When a (110)-oriented surface of lead hexafluorozirconate (#67) (15.6 Å film) is calculated with r²SCAN, the electron affinity (EA) is 2.9 eV. We ran r²SCAN on B4HfNb2 (#71) and found that its electronic DOS in a window of about ±0.4 eV centered on the Fermi energy is 0.168 states/eV per atom. We ran PBEsol on a Sb_P center (site 2 of 2) in Fe2LiNaP2 (#99) (1 in 8) and found that its electronic DOS in a window of about ±0.4 eV centered on the Fermi energy is 0.581 states/eV per atom. When Mg4Se3SnTe2 (#8) is calculated with r²SCAN (remark: doubtful: the cell and its end members may not have kept one structure), the Mg4SnTe5–Mg4SnSe5 mixing energy (Imm2 endmembers as reference) is -2.517 meV/atom. We ran r²SCAN+D3(BJ)-ATM on a N_O center (3-fold site) in weberite-type Na2O7Te2 (1 in 28) and found that its net spin magnetisation per cell is 1 μB and its highest spin moment of any atom is 0.688 μB. When the (001) surface of SrBiAs (Cmcm) (6.5 Å film) is calculated with PBEsol, the work function φ is 3.7 eV. We ran r²SCAN on a (100)-oriented surface of B2Ir2Tb (#70) (4.4 Å film) and found that its work function φ is 4.3 eV. We ran HSE06 on a V_Ge^{×} center (site 2 of 7) in ordered Ge0.7Si0.3 (#8) (30-atom cell, Si-rich) (remark: doubtful: it includes the strain energy of another functional's geometry) and found that its formation energy is 3.6 eV. We ran PBEsol on a (010)-oriented surface of Fe3Si4 (#12) (3.6 Å film) and found that its calculated bandgap energy is 0.0 eV. When Zn substituting for Li in LiCa2NTe (P4/mmm) (1 in 6) is calculated with PET-OMat-S (machine-learned potential), the substitution energy is 0.6 eV. When a Ga_Zn^{×} center (site 3 of 3) in Al3GaLa2Zn4 (#115) (30-atom cell) is calculated with PBEsol, the electronic DOS in a window of about ±0.4 eV centered on the Fermi energy is 0.293 states/eV per atom. When the (11-20) surface of GeSi3C (R-3m) (7.2 Å film) is calculated with LDA, the work function φ is 4.8 eV. When a (100)-cut slab of AlCo2Ti (about 9 Å thick (on the ordered crystal's own axes), with Ni for the outermost Al) is calculated with vdW-DF-C09 (remark: doubtful: the cells may be in different spin or electronic states, so their differences needn't come from the stated change), the electronic DOS in a window of about ±0.2 eV centered on the Fermi energy is 0.946 states/eV per atom. We ran r²SCAN on a V_Te^{×} center (site 2 of 2) in Sr4Te3 (#166) (28-atom cell) and found that its calculated energy separation between the highest filled and lowest empty states is 0.000 eV. When a Hf_Bi center in AgBiSe3Sr (#11) (1 in 4) is calculated with r²SCAN, the unit-cell parameter a is 8.381 Å, the lattice parameter b is 4.280 Å, the c lattice constant is 9.264 Å, the average nearest-neighbor distance at the 6-coordinate dopant site is 2.742 Å and the volumetric strain based on volume per atom is -2.531 %. When Ag8Bi4Sb4Se15Te (#6) is calculated with r²SCAN, the unit-cell parameter a is 8.274 Å, the lattice parameter b is 8.244 Å and the c lattice constant is 11.60 Å. When a Fe_Mg center in magnesium aluminate (#141) (1 in 4) is calculated with DSH, the calculated largest Eg near the Fermi energy is 5.994 eV, the calculated energy separation between the highest filled and lowest empty states is 5.994 eV, the net spin magnetisation per cell is 4 μB and the highest spin moment of any atom is 3.735 μB. When a (10-10)-oriented surface of HfN2Zn (#166) (9.5 Å film) is calculated with PBEsol, the surface energy γ is 2.1 J m⁻². We ran PBEsol on NbTa5W3 (#44) and found that its electronic DOS in a window of about ±0.4 eV centered on the Fermi energy is 0.936 states/eV per atom and its NbW8–NbTa8 mixing energy (I4/mmm endmembers as reference) is -54.14 meV/atom. We ran HSE06 on a V_In^{×} center in In2NbS6Ta2 (#5) (33-atom cell) and found that its electronic DOS in a window of about ±0.4 eV centered on the Fermi energy is 0.272 states/eV per atom. We ran r²SCAN+D3(BJ) on a N_S center (site 3 of 4) in S8Sn3Ti (#164) (1 in 24) (remark: doubtful) and found that its highest spin moment of any atom is 0.589 μB. We ran PBEsol on Ag2F8PdSn (#2) and found that its bulk modulus is 27 GPa. We ran HSE06 on a (100)-oriented surface of InPt5 (#12) (9.2 Å film) (remark: doubtful: it includes the strain energy of another functional's geometry) and found that its surface energy γ is 1.5 J m⁻². We ran PBEsol on a (100)-oriented surface of CoHfSi (#129) (5.5 Å film) and found that its calculated bandgap energy is 0.0 eV. When GeHf2 (#140) is calculated with rev-vdW-DF2, the electronic DOS in a window of about ±0.4 eV centered on the Fermi energy is 0.450 states/eV per atom. We ran r²SCAN+D3(BJ) on CBTS (#152) and found that its formation energy per atom is -1.0 eV per atom. We ran HSE06 on Ag5Cu (#8) and found that its electronic DOS in a window of about ±0.2 eV centered on the Fermi energy is 0.250 states/eV per atom. We ran HSE06 on a Sb_Si center in γ-yttrium disilicate (1 in 8) and found that its substitution energy is 7.0 eV. We ran r²SCAN+rVV10 on a (010)-oriented surface of Ag2GeTe3 (#9) (20.0 Å film) and found that its electron affinity (EA) is 4.7 eV. When a S_Se center (site 2 of 2) in 4Hb-tantalum diselenide (#194) (1 in 32) is calculated with HSE06+D3(BJ) (remark: doubtful: the cells may differ in a second way, such as a distortion that only some of them made, so their differences needn't come from the stated change), the substitution energy is -0.8 eV. We ran SCAN+rVV10 on Mg6Se4TeS (Cm) and found that its effective mass of electrons is 0.23 m₀. We ran HSE06 on As2Hf6N10Sc9 (#8) (close pair) (remark: doubtful: it includes the strain energy of another functional's geometry) and found that its energy of the pair relative to the two isolated defects is -1.503 eV.